| crystal | space group | system | method | result |
|---|---|---|---|---|
| lithium tantalum selenide (Li₅Ta₂₄Se₄₉) | P3m1 | - | r²SCAN+rVV10 | formation energy -0.98 eV per atom |
| Mg-Ti-Pd compound Mg₄TiPd₅ | Cmmm | (010) surface plane | r2SCAN meta-GGA | work function Φ 4.14 eV |
| Mg₂Si₃O₈ | C2/m | - | r2SCAN meta-GGA | formation energy -2.93 eV per atom |
| Ba₇Cu₈HgSi₁₆O₄₈ | P1 | - | HSE06 hybrid DFT | calculated bandgap energy 3.65 eV |
| CsAlAs₂Se₅ | P1 | substitutional germanium impurity at the arsenic site (Ge_As) | r²SCAN, against HSE06's band edges | acceptor transition level relative to the valence band maximum 1.18 eV; deepest defect level measured from the nearest band edge 1.06 eV |
| NbSiO | Cmcm | - | r2SCAN meta-GGA | volume 12.6 Å³/atom |
| potassium silver vanadium oxide (KAg₂VO₄) | I4/mcm | (100) surface plane, against: CdTe | r²SCAN+rVV10 | semilocal ionization energy 6.05 eV; χ (semilocal DFT) 3.94 eV |
| K₃Ca₁₂Bi₄Se₃Br₉ | Pm-3n | - | HSE06 hybrid DFT | calculated bandgap energy 2.32 eV |